{"compound": "ScAl", "space_group": "Pm3̄m", "system": "S interstitial migration", "method": "r²SCAN", "remark": "not checked against measurements; the whole cell distorts at a saddle, so it may depend much on the cell's size", "3D migration energy barrier Em without zero-point correction [eV]": 1.12, "zero-point-corrected energy barrier to three-dimensional migration [eV]": 1.10}